Computed values

crystal & space group & case & theory & atomic volume [Å³ per atom] \\
\hline
Fe8Co3Pt2Ni3 & Amm2 & +0.8% biaxial strain in the (100) plane & PBEsol & 11.6 \\